{"formula": "NaCa2NTe", "sg": "C2/m", "xc": "DFT-r2SCAN", "V/N [Å³/atom]": 22.2}